formula  symmetry  case  method  result  experiment
In1 La3 O6  P21/c, No. 14  -  DFT (r2SCAN)  formation energy -3.18 eV/atom  -
Ga1 Lu1 O1  R-3, No. 148  -  DFT (r2SCAN)  mass per unit volume 9.15 g/cm³; formation energy ΔE_cp relative to the most competing phases 74 meV per atom; E_coh per atom 5.63 eV/atom; density of states at the Fermi level 0.12 per eV per atom  -
AlVO3  R-3  -  r²SCAN+DMFT on the frontier bands at 600 K  single-axis instantaneous local moment (frontier-band DMFT) 1.99 μB  -
Cu3 Ni3 Pd1 Pt1  P4mm, No. 99  -  DFT (LDA)  V/N 11.6 Å³/atom  -
Bi1 Cu1 Mn1  P4/nmm, No. 129  (001) surface plane  DFT (r2SCAN)  surface energy 0.28 J m-2  -
F1 N1 W1  P3, No. 143  spin-unpolarized  DFT (r2SCAN)  V/N 11.8 Å³/atom  -
O4 Ra2 Si1  Pnma, No. 62  species: SiO2, start: crystal  hybrid DFT (HSE06)  energy to separate out SiO2 as a solid phase 2.83 eV per formula unit of SiO₂; relative mass loss Δm/m_0 for the first SiO2 release step 11 %  -
Co1 Mn3 Si4  R3, No. 146  double counting: fixed, bands: r2scan, kelvin: 600  r²SCAN+DMFT at 600 K with a fixed double counting  percentage of magnetic-ion-derived states at the poorer edge of the DMFT gap E_g, reported as 0 if E_g is zero or set by a wide band 0.00 %  -
B1 F1 O1  Pnma, No. 62  -  DFT (r2SCAN)  formation energy -2.75 eV/atom  B3O3F3 (phase not stated): formation enthalpy -2454 kJ/mol, or -2.826 eV/atom (298.15 K, solution calorimetry)
AgRuO(PO4)  C2/c  -  HSE06+D3  magnetization M 0.00 Bohr magnetons per atom  -
Al1 C2 Mn2 Nb1  P63/mmc, No. 194  (10-10) surface plane  DFT (PBEsol)  work function 4.24 eV  -
Mn1 Na1 O2  C2/c, No. 15  -  DFT (r2SCAN)  bulk modulus B 117 GPa  -